DFT results

Crystal; Symmetry; Case; Theory; Result
Al8As7Bi; Pmm2, orthorhombic; Al-site Si (site 4 of 6), 1 in every 16 substituted; PET-OMat-S+D3(BJ) (machine-learned potential); substitution energy 1.47 eV
ordered PtS0.5SeTe0.5; Cm, monoclinic; -; r2SCAN meta-GGA; DOS near E_F (about ±0.2 eV) 0.209 states/eV per atom